1. reaction CH$_3$CH$_2$I* → CH$_2$CH$_2$I* + H* on Ru(0001) precovered with 1.3 DMBD per nm², 1.59 nm² cell, dmbd: 2,3-dimethylbutadiene: r2SCAN+rVV10//rev-vdW-DF2 (remark: the same calculation in rev-vdW-DF2 missed its lab check on clean surfaces' barriers; a reactant or product has no intact minimum; the clean surface's cell may differ in width; the clean surface's value is doubtful; further bonds break past the saddle) energy of the transition state less that on the clean surface, both relative to the gas 0.23 eV